Formula	Space group	Method	Remark	Excess enthalpy over a mechanical mixture of Cm Cd5BeS3Te3 and Cm Mg5BeS3Te3 [meV per atom]
monoclinic Mg4CdBeS3Te3	Cm, #8	r2SCAN50	doubtful: it includes the strain energy of another functional's geometry	10.40